Relaxed structures from a DFT study of Si on C's site near the interface of nitrided SiO2 on the polar faces of 4H-SiC

They can include metastable forms and reference structures, such as a clean host or a free molecule. Learned potentials proposed many of the starting structures, and made any amorphous part.

A periodic cell (C82H3N13O62Si123, charge +1, net moment 1 μB), relaxed in HSE06:
283
Lattice="11.0972 0 0 -0.4268 11.089 0 -0.4669 -0.38 26.8402" pbc="T T T"
C 7.99 0.706 0.541
C 2.031 2.054 0.704
C 6.34 6.517 0.721
C 3.288 7.288 0.69
C 0.205 7.942 0.674
C 10.151 2.919 0.759
N 5.007 1.372 0.936
N 7.092 3.601 0.946
N 4.17 4.274 0.943
C 1.209 5.056 0.868
N 8.382 8.812 0.851
N 5.408 9.566 0.88
N 10.553 10.968 0.896
N 9.251 5.821 0.985
N 2.454 10.245 0.955
Si 7.108 10.018 1.243
Si 9.738 1.129 1.291
Si 6.682 1.899 1.343
Si 8.058 7.102 1.336
Si 5.029 7.852 1.28
Si 1.993 8.546 1.332
Si 10.052 9.293 1.281
Si 1.582 0.322 1.353
Si 3.752 2.581 1.352
Si 0.77 3.323 1.41
Si 8.796 4.113 1.354
Si 5.819 4.766 1.373
Si 2.939 5.513 1.418
Si 4.141 10.754 1.369
Si -0.163 6.247 1.46
C 1.58 0.377 3.247
C 9.691 1.129 3.204
C 6.711 1.86 3.245
C 8.866 4.051 3.212
C 5.822 4.815 3.233
C 7.994 7.099 3.201
C 4.998 7.77 3.205
C 1.993 8.493 3.233
C 10.131 9.243 3.2
C 7.134 10.036 3.18
C 3.709 2.587 3.253
C 0.749 3.326 3.284
C 2.878 5.56 3.292
C -0.126 6.285 3.321
C 4.144 10.73 3.259
Si 7.573 5.327 3.627
Si 6.705 8.307 3.844
Si 8.844 10.485 3.835
Si 6.277 0.142 3.876
Si 3.285 0.865 3.889
Si 0.304 1.599 3.876
Si 8.415 2.345 3.86
Si 5.416 3.087 3.884
Si 2.454 3.824 3.904
Si 10.55 4.551 3.893
Si 4.581 6.057 3.892
Si 1.588 6.784 3.905
Si 9.691 7.55 3.89
Si 3.711 9.002 3.866
Si 0.726 9.74 3.868
C 6.268 0.153 5.781
C 3.276 0.853 5.786
C 0.302 1.602 5.777
C 8.419 2.3 5.772
C 5.372 3.038 5.785
C 2.452 3.828 5.795
C 10.583 4.561 5.79
Si 7.529 5.356 5.797
C 4.535 6.068 5.792
C 1.571 6.794 5.798
C 9.737 7.597 5.788
C 6.683 8.341 5.767
C 3.713 8.998 5.776
C 0.745 9.748 5.77
C 8.842 10.47 5.75
Si 1.586 0.363 6.402
Si 9.711 1.07 6.399
Si 6.691 1.857 6.424
Si 3.693 2.557 6.418
Si 0.769 3.312 6.415
Si 2.838 5.565 6.423
Si -0.133 6.317 6.416
Si 4.996 7.784 6.425
Si 2.01 8.515 6.425
Si 10.156 9.29 6.417
Si 7.122 10.039 6.412
Si 4.137 10.723 6.415
Si 9.036 3.868 6.513
Si 5.601 4.717 6.547
Si 8.059 7.309 6.538
C 1.581 0.367 8.283
C 9.688 1.106 8.279
C 6.699 1.869 8.31
C 3.72 2.602 8.299
C 0.732 3.337 8.295
C 8.829 4.085 8.329
C 2.865 5.562 8.302
C -0.142 6.315 8.289
C 4.989 7.78 8.313
C 2.002 8.513 8.323
C 10.12 9.273 8.315
C 7.125 10.009 8.309
C 4.136 10.729 8.312
C 5.796 4.811 8.392
C 7.989 7.099 8.393
Si 7.98 0.638 8.949
Si 2.031 2.073 8.904
Si 10.112 2.817 8.909
Si 1.153 5.103 8.903
Si -0.112 -0.102 8.954
Si 4.987 1.366 8.951
Si 7.109 3.586 8.965
Si 4.101 4.319 9.008
Si 9.271 5.827 8.959
Si 6.26 6.56 8.969
Si 3.281 7.282 8.966
Si 0.29 8.031 8.963
Si 8.418 8.815 8.997
Si 5.417 9.502 8.956
Si 2.427 10.237 8.963
C 10.083 2.837 10.741
C 7.982 0.644 10.84
C 4.985 1.373 10.841
C 2.039 2.07 10.759
C 7.132 3.604 10.846
C 1.155 5.115 10.759
C 9.266 5.808 10.849
C -0.112 -0.089 10.851
C 4.124 4.329 10.893
C 6.268 6.552 10.855
C 3.273 7.274 10.869
C 0.272 8.024 10.868
C 8.413 8.805 10.87
C 5.41 9.49 10.853
C 2.418 10.235 10.87
Si 0.734 3.342 11.163
Si 1.586 0.399 11.521
Si 9.703 1.144 11.459
Si 6.691 1.879 11.458
Si 3.694 2.6 11.488
Si 8.859 4.072 11.46
Si 5.854 4.829 11.499
Si 2.831 5.549 11.516
Si -0.127 6.284 11.508
Si 7.984 7.061 11.454
Si 4.978 7.758 11.509
Si 1.979 8.501 11.497
Si 10.118 9.292 11.502
Si 7.11 10.014 11.478
Si 4.134 10.731 11.473
C 0.728 3.336 12.883
C 9.721 1.177 13.348
C 6.676 1.892 13.319
C 7.992 7.068 13.311
C 3.679 2.616 13.386
C 8.897 4.056 13.368
C 5.899 4.838 13.405
C 2.814 5.51 13.442
C 4.961 7.728 13.423
C 1.96 8.491 13.376
C 10.108 9.322 13.4
C 7.099 10.02 13.354
C 4.13 10.718 13.358
C 1.586 0.423 13.5
C -0.134 6.259 13.452
Si 0.353 1.845 13.906
Si 8.399 2.364 13.938
Si 2.204 3.742 13.901
Si -0.379 4.39 13.913
Si 7.659 5.34 13.936
Si 3.675 8.989 13.937
Si 6.246 0.17 13.96
Si 3.328 0.893 14.019
Si 5.414 3.134 14.005
Si 9.672 7.591 13.97
Si 6.691 8.272 13.982
Si 8.795 10.561 13.961
Si 4.544 5.968 14.07
Si 1.559 6.742 14.097
Si 0.714 9.749 14.082
C 0.727 3.303 15.194
O 7.959 5.463 15.543
H 6.704 8.266 15.46
O 3.634 0.973 15.638
O 8.382 2.197 15.572
O 3.478 8.949 15.556
O 8.54 10.748 15.588
N 6.292 0.422 15.695
O 4.543 5.679 15.704
N 9.501 7.787 15.677
N 5.366 3.111 15.76
N 0.734 9.434 15.82
N 1.629 6.806 15.867
Si 7.912 0.763 16.202
Si 5.048 1.474 16.302
H 0.712 3.274 16.281
Si 2.127 8.447 16.3
Si 8.99 6.329 16.44
Si 5.009 4.502 16.746
O 10.363 5.454 16.692
Si -0.62 8.784 16.705
Si 0.61 6.266 17.182
O 6.127 5.18 17.712
O 0.028 7.69 17.724
O 7.904 0.875 17.777
O 3.921 3.937 17.845
O 8.225 6.774 17.758
O 2.583 8.441 17.823
O 9.777 9.706 17.828
O 4.898 1.524 17.914
Si 6.88 6.348 18.532
O 1.161 5.662 18.601
O 5.964 7.671 18.703
O 0.287 0.663 18.831
Si 3.996 2.594 18.763
O 2.517 1.994 18.975
Si 10.018 10.484 19.219
Si 7.621 0.379 19.278
O 6.033 10.333 19.322
Si 2.467 8.861 19.363
O 2.074 10.427 19.388
Si 1.724 0.746 19.578
Si 5.536 8.835 19.744
O 9.006 -0.244 19.779
O 7.448 5.801 19.933
Si 0.688 6.376 20.021
O 3.947 8.775 19.987
O 7.411 1.722 20.143
O 10.151 6.203 20.114
O 1.431 7.837 20.086
O 4.632 2.802 20.222
O -0.375 9.823 20.559
Si 8.816 5.505 20.745
O 8.933 3.878 20.854
O 1.415 0.874 21.175
O 6.215 8.453 21.15
Si 7.925 2.699 21.337
O 1.2 5.656 21.385
Si 5.138 2.609 21.738
Si 0.213 10.681 21.827
O 6.557 3.374 21.903
O 5.442 1.069 22.161
O 8.588 6.115 22.214
O 7.616 10.413 22.152
O 8.658 1.828 22.493
Si 6.621 9.202 22.502
O 3.997 3.116 22.746
O 10.534 0.043 22.78
O 1.267 9.913 22.791
Si 8.979 0.322 22.992
Si 1.3 5.772 22.985
O 5.344 9.813 23.27
O 2.347 6.908 23.447
O 7.362 8.153 23.436
Si 5.292 0.234 23.535
O 1.84 4.362 23.529
Si 7.743 6.601 23.476
O 6.403 5.709 23.651
O -0.084 6.116 23.735
O 3.734 0.204 23.875
Si 3.193 3.66 24.02
Si 2.042 10.35 24.148
O 8.621 0.01 24.561
O 4.586 7.321 24.675
O 6.141 0.874 24.783
O 4.201 4.686 24.762
Si 5.293 5.868 24.798
O 8.643 6.519 24.799
Si 2.991 7.52 24.782
O 2.556 9.047 24.927
O 1.524 0.127 25.126
O 2.664 2.536 25.06
Si 10.133 6.042 25.085
O -0.027 2.159 25.175
O 8.285 2.365 25.336
Si 7.606 0.868 25.495
O 9.996 4.461 25.46
Si 1.442 1.65 25.659
Si 9.759 2.896 25.783
O 2.548 6.71 26.129
O -0.291 7.128 26.128
O 6.114 5.874 26.186
H 0.781 4.686 26.619

A periodic cell (C82H3N13O62Si123), relaxed in HSE06:
283
Lattice="11.0972 0 0 -0.4268 11.089 0 -0.4669 -0.38 26.8402" pbc="T T T"
C 7.988 0.709 0.545
C 2.028 2.056 0.708
C 6.334 6.523 0.724
C 3.286 7.29 0.695
C 0.202 7.943 0.681
C 10.145 2.922 0.767
N 8.379 8.817 0.849
N 5.005 1.376 0.937
N 7.088 3.606 0.946
N 4.163 4.277 0.936
C 1.203 5.059 0.87
N 5.405 9.569 0.882
N 10.551 10.971 0.898
N 9.247 5.825 0.984
N 2.452 10.247 0.956
Si 9.736 1.132 1.304
Si 8.053 7.106 1.346
Si 5.025 7.856 1.292
Si 1.99 8.549 1.34
Si 10.048 9.295 1.289
Si 7.105 10.02 1.253
Si 1.579 0.323 1.363
Si 6.68 1.907 1.354
Si 3.751 2.586 1.36
Si 0.765 3.326 1.421
Si 8.789 4.119 1.375
Si 5.811 4.771 1.38
Si 2.933 5.513 1.424
Si 4.139 10.758 1.378
Si -0.17 6.248 1.471
C 9.69 1.132 3.209
C 6.711 1.866 3.248
C 8.857 4.06 3.224
C 5.811 4.822 3.227
C 7.986 7.106 3.2
C 4.993 7.775 3.209
C 1.99 8.495 3.236
C 10.128 9.243 3.204
C 7.131 10.042 3.183
C 1.579 0.378 3.251
C 3.707 2.59 3.255
C 0.747 3.327 3.289
C 2.87 5.562 3.293
C -0.133 6.286 3.325
C 4.142 10.734 3.262
Si 7.554 5.339 3.653
Si 8.842 10.488 3.844
Si 6.277 0.15 3.883
Si 3.284 0.869 3.895
Si 0.302 1.601 3.886
Si 8.416 2.351 3.881
Si 5.417 3.096 3.89
Si 2.452 3.825 3.912
Si 10.547 4.551 3.915
Si 4.571 6.06 3.9
Si 1.579 6.785 3.912
Si 9.682 7.548 3.897
Si 6.701 8.312 3.853
Si 3.708 9.006 3.872
Si 0.722 9.741 3.874
C 6.267 0.167 5.785
C 3.279 0.858 5.79
C 0.309 1.598 5.782
C 8.439 2.28 5.782
C 5.382 3.052 5.787
C 2.464 3.825 5.8
C 10.62 4.542 5.801
Si 7.552 5.331 5.811
C 4.501 6.081 5.794
C 1.557 6.797 5.802
C 9.726 7.588 5.791
C 6.672 8.362 5.769
C 3.707 9.006 5.779
C 0.742 9.748 5.774
C 8.846 10.463 5.755
Si 1.586 0.365 6.402
Si 9.709 1.071 6.398
Si 6.706 1.875 6.418
Si 3.708 2.567 6.415
Si 0.775 3.316 6.414
Si 2.827 5.571 6.418
Si -0.145 6.303 6.411
Si 4.989 7.788 6.418
Si 2.005 8.514 6.423
Si 10.149 9.279 6.415
Si 7.119 10.047 6.409
Si 4.14 10.73 6.414
Si 9.008 3.913 6.494
Si 5.608 4.76 6.519
Si 8.029 7.298 6.517
C 1.586 0.362 8.286
C 9.697 1.098 8.285
C 6.706 1.87 8.31
C 3.728 2.599 8.3
C 0.742 3.329 8.303
C 8.856 4.061 8.349
C 2.864 5.561 8.303
C -0.141 6.309 8.29
C 4.99 7.78 8.313
C 2.004 8.511 8.324
C 10.123 9.267 8.316
C 7.128 10.009 8.31
C 4.14 10.729 8.314
C 5.8 4.813 8.385
C 7.988 7.094 8.387
Si -0.11 -0.106 8.949
Si 7.988 0.639 8.944
Si 4.997 1.368 8.945
Si 2.037 2.071 8.9
Si 10.112 2.818 8.912
Si 1.154 5.094 8.899
Si 9.268 5.809 8.947
Si 7.127 3.592 8.95
Si 4.111 4.319 8.996
Si 6.264 6.555 8.959
Si 3.283 7.278 8.961
Si 0.29 8.022 8.958
Si 8.419 8.806 8.987
Si 5.421 9.5 8.95
Si 2.431 10.234 8.959
C 10.095 2.824 10.75
C 7.989 0.641 10.841
C 4.992 1.369 10.841
C 2.046 2.064 10.76
C 7.136 3.601 10.843
C 1.158 5.109 10.76
C 9.269 5.804 10.847
C -0.105 -0.097 10.853
C 4.128 4.326 10.891
C 6.271 6.549 10.853
C 3.277 7.269 10.869
C 0.276 8.018 10.867
C 8.418 8.8 10.867
C 5.414 9.487 10.852
C 2.424 10.229 10.87
Si 0.738 3.334 11.162
Si 8.867 4.064 11.449
Si 7.989 7.055 11.446
Si 1.592 0.394 11.514
Si 9.712 1.14 11.457
Si 6.699 1.878 11.45
Si 3.7 2.597 11.482
Si 5.859 4.825 11.49
Si 2.834 5.543 11.508
Si -0.125 6.278 11.5
Si 4.983 7.754 11.502
Si 1.983 8.496 11.492
Si 10.122 9.286 11.495
Si 7.116 10.011 11.47
Si 4.14 10.728 11.467
C 0.74 3.332 12.884
C 6.682 1.888 13.318
C 7.997 7.063 13.309
C 9.728 1.171 13.351
C 3.686 2.612 13.386
C 8.904 4.052 13.366
C 5.904 4.835 13.403
C 2.82 5.506 13.442
C 4.966 7.724 13.422
C 1.965 8.487 13.377
C 10.113 9.316 13.399
C 7.105 10.016 13.353
C 4.134 10.714 13.357
C 1.591 0.419 13.501
C -0.13 6.254 13.452
Si 0.36 1.843 13.904
Si 8.406 2.36 13.933
Si 2.212 3.738 13.901
Si -0.372 4.383 13.907
Si 7.665 5.335 13.93
Si 3.681 8.985 13.934
Si 6.251 0.166 13.953
Si 3.333 0.889 14.015
Si 5.421 3.13 13.999
Si 9.676 7.586 13.964
Si 6.696 8.268 13.976
Si 8.8 10.556 13.958
Si 4.55 5.964 14.063
Si 1.563 6.737 14.092
Si 0.718 9.746 14.077
C 0.734 3.3 15.195
O 7.961 5.459 15.541
H 6.708 8.264 15.456
O 3.638 0.969 15.637
O 8.385 2.194 15.571
O 3.482 8.943 15.555
O 8.544 10.742 15.589
N 6.295 0.418 15.694
O 4.548 5.677 15.702
N 9.507 7.782 15.675
N 5.372 3.108 15.758
N 0.737 9.431 15.82
N 1.63 6.802 15.868
Si 7.916 0.76 16.195
Si 5.053 1.471 16.296
H 0.714 3.272 16.283
Si 2.128 8.443 16.294
Si 8.99 6.326 16.436
Si 5.012 4.498 16.739
O 10.361 5.452 16.703
Si -0.617 8.78 16.7
Si 0.61 6.265 17.181
O 6.124 5.177 17.714
O 0.029 7.689 17.727
O 7.907 0.873 17.773
O 3.923 3.934 17.842
O 8.222 6.775 17.753
O 2.583 8.443 17.82
O 9.78 9.702 17.827
O 4.9 1.52 17.91
Si 6.878 6.348 18.527
O 1.16 5.662 18.604
O 5.962 7.671 18.702
O 0.283 0.663 18.829
Si 3.997 2.59 18.757
O 2.515 1.992 18.969
Si 10.016 10.481 19.216
Si 7.621 0.378 19.272
O 6.03 10.334 19.318
Si 2.464 8.861 19.359
O 2.071 10.427 19.39
Si 1.721 0.747 19.574
Si 5.533 8.836 19.742
O 9.002 -0.25 19.775
O 7.445 5.804 19.93
Si 0.684 6.378 20.021
O 3.944 8.777 19.985
O 7.412 1.721 20.139
O 10.146 6.205 20.113
O 1.429 7.839 20.086
O 4.627 2.794 20.22
O -0.376 9.827 20.559
Si 8.811 5.507 20.744
O 8.927 3.88 20.851
O 6.213 8.458 21.149
O 1.41 0.88 21.171
Si 7.92 2.7 21.334
O 1.19 5.662 21.387
Si 5.132 2.608 21.738
Si 0.209 10.688 21.827
O 6.551 3.376 21.894
O 5.443 1.071 22.163
O 8.582 6.115 22.213
O 7.615 10.417 22.151
O 8.651 1.831 22.491
Si 6.62 9.206 22.503
O 3.99 3.116 22.742
O 10.528 0.05 22.777
O 1.265 9.923 22.789
Si 8.972 0.326 22.998
Si 1.289 5.776 22.99
O 5.343 9.817 23.269
O 2.329 6.917 23.448
O 7.362 8.155 23.431
Si 5.293 0.238 23.541
O 1.837 4.366 23.522
Si 7.741 6.601 23.479
O 6.4 5.711 23.649
O -0.096 6.112 23.738
O 3.733 0.209 23.871
Si 3.187 3.661 24.02
Si 2.039 10.358 24.15
O 8.613 0.01 24.561
O 4.577 7.324 24.645
O 6.142 0.877 24.784
O 4.198 4.688 24.753
Si 5.287 5.875 24.796
O 8.639 6.521 24.8
Si 2.985 7.525 24.782
O 2.555 9.053 24.922
O 1.519 0.135 25.121
O 2.656 2.537 25.055
Si 10.127 6.042 25.097
O -0.032 2.163 25.18
O 8.286 2.363 25.334
Si 7.605 0.87 25.509
O 9.989 4.46 25.459
Si 1.436 1.655 25.67
Si 9.755 2.898 25.798
O 2.556 6.717 26.129
O -0.294 7.132 26.13
O 6.101 5.895 26.182
H 0.773 4.686 26.621
